Simulation summary

We ran GGA-PBEsol on MgScPd4Ga2 [R-3m, rhombohedral] and found that its electronic density of states near the Fermi level (within about 0.2 eV) is 0.412 states/eV per atom, its Hill shear modulus is 35.55 GPa, its Young's modulus (Voigt–Reuss–Hill average) is 98.36 GPa, its elastic stiffness constant C11 is 208.8 GPa, its elastic stiffness constant C12 is 112.1 GPa and its elastic stiffness constant C13 is 99.48 GPa.

When Nb2CSe2 [C2/m, monoclinic] is calculated with LDA, the computed VBM–CBM gap is 0.00 eV.

We ran r²SCAN+rVV10 on FeSnPb2O6 [R3, rhombohedral] and found that its formation energy from the elements is -1.48 eV atom⁻¹.

When UOS [P4/nmm] is calculated with r²SCAN+SOC, the largest local magnetic moment (spin contribution) is 1.893 μ_B and the maximum absolute local orbital moment is 1.190 μ_B. In the lab, UOS (P4/nmm) shows an ordered moment of 2 μB (PbFCl type, for U).

When vanadium on the tantalum site in TaW2Mo3 [P4/mmm, tetragonal] (1 in 4) is calculated with HSE06, the electronic density of states near the Fermi level (within about 0.4 eV) is 0.390 states/eV per atom.

We ran LDA on ordered Hf1.5Zr0.5Rh [P4mm, tetragonal] and found that its electronic density of states near the Fermi level (within about 0.4 eV) is 0.819 states/eV per atom.

When the (010) face of NiAuSn4 [P21/c, monoclinic] (12.7 Å film) is calculated with GGA-PBEsol, the work function is 4.37 eV.

We ran r²SCAN on Sc5RuAu4 [P4/mmm] and found that its electronic density of states near the Fermi level (within about 0.4 eV) is 0.625 states/eV per atom.

We ran GGA-PBEsol on LiSrMgSiN3 [C2/m, monoclinic] and found that its crystal density is 3.647 g/cc, its ⟨dNN⟩ is 1.968 angstrom, its length of lattice vector a is 5.728 angstrom, its b lattice parameter is 9.912 angstrom, its cell parameter along the c axis is 6.118 angstrom and its angle β between the conventional lattice vectors a and c is 97.76 degrees.

When a neutral silver-site vacancy (V_{Ag}) (next to 8 Ag and 4 Cu) in Ag4Cu [I4/mmm, tetragonal] (25-atom cell, Cu-rich) is calculated with BEEF-vdW, the formation energy E_f is 0.94 eV.

When the (100) face of FePt3Ga [C2/c, monoclinic] (6.5 Å film) is calculated with HISS, the computed VBM–CBM gap is 0.00 eV.

We ran HSE06 on the (100) surface of Y3Ir [Pnma] (7.2 Å film) and found that its work function is 2.92 eV.